DFT results

Crystal & Symmetry & Method & Result \\
\hline
CaBiO3 & R3 & DFT-r2SCAN & electrons per atom (filled shells, Bi 6s) 1.4; band centre from the valence band top (filled shells, Bi 6s) -8.74 eV; electrons per atom (filled shells, Bi 6p) 1.2; band centre from the valence band top (filled shells, Bi 6p) -3.73 eV; electrons per atom (filled shells, O 2p) 5.1; band centre from the valence band top (filled shells, O 2p) -2.14 eV \\
Li2(O2)Br2 & C2/m & r2SCAN+rVV10 & electrons per atom (filled shells, Br 4p) 5.7; band centre from the valence band top (filled shells, Br 4p) -1.20 eV; electrons per atom (filled shells, O 2p) 3.7; band centre from the valence band top (filled shells, O 2p) -5.46 eV \\
CaY2Zn & P4/mmm & DFT-r2SCAN & electrons per atom (filled shells, Y 4d) 2.4; band centre from the Fermi level (filled shells, Y 4d) -1.22 eV; electrons per atom (filled shells, Zn 3d) 9.9; band centre from the Fermi level (filled shells, Zn 3d) -7.20 eV \\
Sc2Fe3Sn & P6_3/mmc & DFT-r2SCAN & electrons per atom (filled shells, Sc 3d) 1.9; band centre from the Fermi level (filled shells, Sc 3d) -1.68 eV; electrons per atom (filled shells, Fe 3d) 6.8; band centre from the Fermi level (filled shells, Fe 3d) -2.35 eV; electrons per atom (filled shells, Sn 5s) 1.4; band centre from the Fermi level (filled shells, Sn 5s) -8.33 eV \\
Cs12PaO7 & R-3 & r2SCAN+rVV10 & electrons per atom (filled shells, Cs 5p) 5.9; band centre from the Fermi level (filled shells, Cs 5p) -10.08 eV; electrons per atom (filled shells, Pa 6d) 1.8; band centre from the Fermi level (filled shells, Pa 6d) -3.42 eV; electrons per atom (filled shells, Pa 5f) 1.5; band centre from the Fermi level (filled shells, Pa 5f) -2.54 eV \\
ordered K0.5Na0.5NpBr4 & P-1 & r2SCAN+U & electrons per atom (filled shells, K 3p) 6.0; band centre from the valence band top (filled shells, K 3p) -12.84 eV; electrons per atom (filled shells, Np 6d) 1.6; electrons per atom (filled shells, Np 5f) 4.2; band centre from the valence band top (filled shells, Np 5f) -0.50 eV; electrons per atom (filled shells, Br 4p) 5.4 \\
CaCu2 & P6/mmm & DFT-r2SCAN & electrons per atom (filled shells, Cu 3d) 9.9; band centre from the Fermi level (filled shells, Cu 3d) -3.01 eV \\
Bi3ScTi3O12 & Pc & DFT-r2SCAN & electrons per atom (filled shells, Ti 3d) 2.0; band centre from the valence band top (filled shells, Ti 3d) -3.35 eV; electrons per atom (filled shells, O 2p) 4.9; band centre from the valence band top (filled shells, O 2p) -2.65 eV \\
KPb2IO6 & P2_1/c & DFT-r2SCAN & electrons per atom (filled shells, K 3p) 6.0; band centre from the valence band top (filled shells, K 3p) -11.81 eV; electrons per atom (filled shells, Pb 6s) 1.8; band centre from the valence band top (filled shells, Pb 6s) -5.35 eV; electrons per atom (filled shells, Pb 6p) 1.0; band centre from the valence band top (filled shells, Pb 6p) -2.69 eV \\
K7SrGd2B15O30 & R32 & DFT-r2SCAN & electrons per atom (filled shells, B 2p) 1.1; band centre from the valence band top (filled shells, B 2p) -4.67 eV; electrons per atom (filled shells, O 2p) 5.0; band centre from the valence band top (filled shells, O 2p) -2.62 eV \\
ScOF & P2_1/c & DFT-r2SCAN & electrons per atom (filled shells, Sc 3d) 1.1; band centre from the valence band top (filled shells, Sc 3d) -2.54 eV; electrons per atom (filled shells, O 2p) 4.9; band centre from the valence band top (filled shells, O 2p) -1.51 eV; electrons per atom (filled shells, F 2p) 5.6; band centre from the valence band top (filled shells, F 2p) -4.09 eV \\
SrYAuTeSe2 & Cmcm & r2SCAN+rVV10 & electrons per atom (filled shells, Y 4d) 1.9; electrons per atom (filled shells, Au 5d) 9.7; band centre from the valence band top (filled shells, Au 5d) -4.45 eV; electrons per atom (filled shells, Te 5s) 1.8; band centre from the valence band top (filled shells, Te 5s) -11.48 eV; electrons per atom (filled shells, Te 5p) 4.8 \\